Calculated properties

With DFT (r2SCAN), we obtain for PbSnO3 (R-3) (+4.5% uniaxial deformation along [1-100], cell otherwise fixed) a mean distance to the nearest neighbour of 2.118 Å, a shortest distance from Pb to its first shell of neighbours of 2.274 Å and a longest distance from Pb to its first shell of neighbours of 2.304 Å.
Calculations on MgCo2Pb (P4/mmm) (keeping the MgCo2Sn lattice) with DFT (PBEsol) yield a mean distance to the nearest neighbour of 2.615 Å and a mean distance from the Pb site to its 14 nearest neighbours of 2.788 Å.
Calculations on MgCu8 (I4/mmm) (keeping the MgZn8 lattice) with DFT (r2SCAN) yield a mean distance to the nearest neighbour of 2.616 Å and a mean distance from the Cu site to its 12 nearest neighbours of 2.752 Å.
With DFT (PBEsol), we obtain for MnRh5Ga6 (Immm) (keeping the MnCo5Ga6 lattice) a mean distance to the nearest neighbour of 2.436 Å and a mean distance from the Rh site to its 8 nearest neighbours of 2.482 Å.
Calculations on Ag2Cu3 (R-3m) (keeping the Rh2Cu3 lattice) with DFT (r2SCAN) yield a mean distance to the nearest neighbour of 2.507 Å and a mean distance from the Ag site to its 12 nearest neighbours of 2.684 Å.
With r²SCAN+D3(BJ), we obtain for Hf2Sn3S10 (C2/m) (on the lattice of Hf2Sn3Se10) a mean distance to the nearest neighbour of 2.587 Å and a mean distance from the S site to its 3 nearest neighbours of 2.602 Å.
With DFT (r2SCAN), we obtain for La5CoSn (P4/mmm) (-3.6% biaxial strain parallel to (001), zero out-of-plane strain) a mean distance to the nearest neighbour of 3.042 Å, a shortest distance from Co to its first shell of neighbours of 2.895 Å and a longest distance from Co to its first shell of neighbours of 2.895 Å.
Calculations on CoHgF2 (R-3m) (spins tetrahedral) with DFT (PBEsol) yield a mean distance to the nearest neighbour of 2.249 Å.